Calculations on an O atom (bonded to 2 In and 1 Ga; 3.40 Å from the defect) at an O vacancy holding one H (charge +1; as H on metal; the missing O was bonded to 1 In and 2 Ga; nearest metals Ga at 1.9 Å, Ga at 2.1 Å, In at 2.3 Å, Zn at 2.8 Å and Zn at 3.1 Å) in am-InGaZnO4 with r²SCAN (remark: not checked against measurements; a learned potential made the glass; includes a lasting rearrangement of the glass; without the cell's charged background, about 0.2 eV higher per unit of positive charge; with the core hole its sign may differ) yield an O 1s binding energy shift without final-state effects, relative to the O average in the defect-free film of -0.21 eV and an O 1s binding energy shift without final-state effects, relative to the same atom in the absence of the defect of 0.38 eV.
Calculations on the reaction OH* + phenol → OPh* + H2O on OH-terminated amorphous SiO2 (4.1 OH nm⁻²) (1.45 nm² cell) with rev-vdW-DF2//r2SCAN+rVV10 (remark: r2SCAN+rVV10 missed its lab check on barriers; one patch of a glass that a learned potential made; the adsorbed and transition states count from slightly different forms of the surface; the slab has a lower form) yield an activation energy from the adsorbed state of 1.45 eV.